1. CaAlO(BO<sub>3</sub>) [Cccm]: HSE06 computed least direct gap 6.30 eV
2. cesium potassium palladium carbide Cs<sub>2</sub>K<sub>4</sub>Pd<sub>3</sub>C<sub>6</sub> [C2/m]: r2SCAN lattice thermal conductivity in its best direction at 300 K by the Boltzmann equation in r2SCAN 9.57 W/(m K)
3. CsLiGa<sub>2</sub>S<sub>2</sub>Br<sub>4</sub> [P1], (1-20) surface plane: r2SCAN surface energy 0.2 J/m²
4. CdAl<sub>2</sub>SiN<sub>4</sub> [Pnma]: r2SCAN+rVV10 volume 11 Å³ per atom
5. lithium copper oxide LiCuO<sub>2</sub> [C2/m], temperature: 600, bands: hse06, doping: 21: Boltzmann transport at a constant relaxation time (r2SCAN's bands fitted to HSE06's, with spin-orbit coupling) Seebeck coefficient with 10²¹ electrons per cm³ at 600 K from the bands alone -160 μV/K, conductivity mass with 10²¹ electrons per cm³ at 600 K 0.98 mₑ, complexity factor with 10²¹ electrons per cm³ at 600 K 6.3, peak power factor with electrons at 600 K for 10 fs 73.4 μW/(cm K²), peak power factor with electrons at 600 K for 10 fs along the best axis 129.4 μW/(cm K²), ratio of the best axis's peak power factor with electrons at 600 K to the worst axis's at that doping 125.2
6. Mg2TiB6 [Pbam], (311) surface: r2SCAN work function 4.1 eV
7. lutetium carbide Lu<sub>4</sub>C<sub>3</sub> [I-43d]: r2SCAN+rVV10 volume 16 Å³ per atom
8. KInSb<sub>3</sub>P [P2<sub>1</sub>/m]: r2SCAN shear modulus 17 GPa, Young's modulus 41 GPa
9. Sr-Cu-Au compound SrCu<sub>9</sub>Au<sub>4</sub> [I4/mcm]: r2SCAN volume 16 Å³ per atom
10. RbTe<sub>2</sub>O<sub>6</sub> [R-3m], temperature: 300: Boltzmann equation in r2SCAN mean lattice thermal conductivity in r2SCAN at 300 K 1.32 W/(m K), lattice thermal conductivity in its worst direction at 300 K by the Boltzmann equation in r2SCAN 1.26 W/(m K), ratio of the best direction's lattice thermal conductivity to the worst's at 300 K by the Boltzmann equation in r2SCAN 1.07, mean width of the phonons, as a share of their frequency, in r2SCAN at 300 K 7.3 %, share of the lattice thermal conductivity that is tunnelling between modes at 300 K by the Boltzmann equation in r2SCAN 36.74 %
11. thallium gallium oxide TlGaO<sub>2</sub> [I-42d]: r2SCAN+rVV10 density 8.06 g/cm³, cohesive energy 4.31 eV/atom
12. CsLiGa<sub>2</sub>S<sub>2</sub>Cl<sub>4</sub> [C2/c]: HSE06 net moment 0.0 μB per atom